Calculated properties

Al1 F4 Rb1 (#127) was studied in DD-RSH-CAM with spin-orbit coupling, where its computed E$_{gap}$ equals 14.1 eV.